Crystal	Space group	Functional	Remark	Energy of mixing from Sb4SeTe5 and Sb4STe5 in the C2/m structure [meV/atom]
Sb8SeSTe10	P-1	HSE06	doubtful: it includes the strain energy of another functional's geometry	0.636